* monoclinic HfV3O8 (space group C2/m): PET-OMat-S (machine-learned potential) arithmetic mean of the Voigt and Reuss shear moduli 107.6 GPa, modulus of elasticity (Hill average) 277.4 GPa, Voigt-Reuss-Hill Poisson ratio ν_VRH 0.289, speed of sound (longitudinal, polycrystalline) 7.884 km/s, polycrystalline transverse sound velocity 4.296 km/s, Debye temperature from elastic constants 643.5 K
* rhombohedral Zr3CO (space group R-3): SevenNet-0 (machine-learned potential) arithmetic mean of the Voigt and Reuss shear moduli 45.04 GPa, modulus of elasticity (Hill average) 122.9 GPa, C11 218.8 GPa, C12 119.0 GPa, C13 121.5 GPa, C33 202.9 GPa
* trigonal VPbGe (space group P3112): PET-OMat-S (machine-learned potential) arithmetic mean of the Voigt and Reuss shear moduli 26.46 GPa, modulus of elasticity (Hill average) 67.73 GPa, C11 62.13 GPa, C12 22.65 GPa, C13 62.74 GPa, C33 165.3 GPa
* hexagonal CaGa2Bi2 (space group P63/mmc): MACE-MPA-0 (machine-learned potential) arithmetic mean of the Voigt and Reuss shear moduli 16.90 GPa, modulus of elasticity (Hill average) 43.91 GPa, C11 62.22 GPa, C12 27.02 GPa, C13 25.61 GPa, C33 49.70 GPa
* ReFeGe (space group P63/mmc): MACE-MPA-0 (machine-learned potential) arithmetic mean of the Voigt and Reuss shear moduli 42.62 GPa, modulus of elasticity (Hill average) 121.1 GPa, C11 325.9 GPa, C12 230.6 GPa, C13 180.6 GPa, C33 456.8 GPa
* orthorhombic ordered YSc0.5Ga0.5N2 (space group Cmmm): PET-OMAD-S (machine-learned potential) arithmetic mean of the Voigt and Reuss shear moduli 106.8 GPa, modulus of elasticity (Hill average) 264.0 GPa, Voigt-Reuss-Hill Poisson ratio ν_VRH 0.236, speed of sound (longitudinal, polycrystalline) 7.344 km/s, polycrystalline transverse sound velocity 4.319 km/s, Debye temperature from elastic constants 611.9 K
* cubic CaV2O4 (space group Fd-3m): SevenNet-0 (machine-learned potential) (remark: doubtful: the cell is unstable against strain in DFT) arithmetic mean of the Voigt and Reuss shear moduli 17.30 GPa, modulus of elasticity (Hill average) 49.73 GPa, C11 135.0 GPa, C12 131.6 GPa, C44 49.73 GPa, Voigt-Reuss-Hill Poisson ratio ν_VRH 0.438
* orthorhombic MoNbRu4Co2 (space group Pmm2): SevenNet-0 (machine-learned potential) arithmetic mean of the Voigt and Reuss shear moduli 37.98 GPa, modulus of elasticity (Hill average) 108.0 GPa, Voigt-Reuss-Hill Poisson ratio ν_VRH 0.422, speed of sound (longitudinal, polycrystalline) 5.142 km/s, polycrystalline transverse sound velocity 1.890 km/s, Debye temperature from elastic constants 265.8 K
* rhombohedral CaPdInGe (space group R3m): PET-MAD-S 1.6 (machine-learned potential) arithmetic mean of the Voigt and Reuss shear moduli 17.24 GPa, modulus of elasticity (Hill average) 47.01 GPa, C11 103.5 GPa, C12 76.07 GPa, C13 35.86 GPa, C33 60.12 GPa
* tetragonal RhNi3Cu4 (space group I4/mmm): MACE-MPA-0 (machine-learned potential) arithmetic mean of the Voigt and Reuss shear moduli 62.29 GPa, modulus of elasticity (Hill average) 165.1 GPa, C11 198.1 GPa, C12 140.9 GPa, C13 135.6 GPa, C33 199.4 GPa
* tetragonal Cs2ScBr5 (space group P4/mmm), on the lattice of Cs2ScCl5: PBEsol arithmetic mean of the Voigt and Reuss shear moduli 10.84 GPa, modulus of elasticity (Hill average) 28.19 GPa, C11 37.29 GPa, C12 7.13 GPa, C13 14.50 GPa
* monoclinic C6H4BClF3PO2 (space group C2/c): rVV10 arithmetic mean of the Voigt and Reuss shear moduli 3.05 GPa, modulus of elasticity (Hill average) 8.13 GPa, Voigt-Reuss-Hill Poisson ratio ν_VRH 0.332